First-principles data

crystal  symmetry  case  functional  remark  result
Ca4AsS2Cl  I4/mmm  -  PET-OMAD-S (machine-learned potential)  -  C44 25.26 GPa; ν (Hill average) 0.234; vL (polycrystal) 5.683 km/s; speed of sound (shear waves, polycrystal) 3.349 km/s; Debye characteristic temperature from elastic data 385.5 K
Zr2SnS2Se4  P3m1  -  vdW-DF2  -  hole effective mass (harmonic mean over directions) 0.282 mₑ
BiAlBr6  R-3  -  r²SCAN+D3(BJ)  doubtful: it includes the strain energy of another functional's geometry  E_f -1.17 eV/atom
C5H3BrN2Te2  P1  at 4 GPa  rVV10  -  hole effective mass (harmonic mean over directions) 0.292 mₑ
Sb2Ga2SSe5  P-3m1  -  HSE12  -  calculated energy band gap 0.00 eV
SnMn2F6  P-31m  -  MACE-MPA-0 (machine-learned potential)  -  lowest ω_opt(Γ) (< 0 if imaginary) 88.87 cm^-1
CaCePd2As2  Pmma  -  PET-OMat-S (machine-learned potential)  without LO-TO splitting  highest Γ-point phonon frequency 229 cm^-1
CdZn2STe2  C222  +1% biaxial strain in the (001) plane  HSE06  -  calculated minimum direct band gap 0.833 eV; strain energy Es 1.297 meV/atom; mean in-plane stress (negative in compression) 0.824 GPa
InAlB2N4  I-42m  -  DD-r²SCANH  -  calculated energy band gap 4.61 eV
Ru7Co  Fm-3m  -  HSE06  -  E_f 0.30 eV/atom
In2Ga3P4As  Cm  +1% uniaxial strain along [100]  GFN1-xTB (tight binding)  -  cell volume per atom 23.9 Å³ per atom
Mn2Ni3  I4/mmm  -  r²SCAN  not the ground state  E_f -0.21 eV/atom